Simulation summary

La2Rh2AlSi (space group P4mm) | AM05 | atomic volume: 21 Å³ per atom